TiCu3S4 (I-42m, tetragonal)
functional: HSE06 hybrid DFT
max abs(m) in Cu atomic spheres: 0.23 μB

Y2Cr2O7 (I41/a)
functional: HSE06 hybrid DFT
max abs(m) in Cr atomic spheres: 1.73 μB

RbKIrF6 (P312)
functional: HSE06 hybrid DFT
max abs(m) in Ir atomic spheres: 0.55 μB

SnIrO4 (Cmmm)
functional: HSE06 hybrid DFT
max abs(m) in Ir atomic spheres: 0.50 μB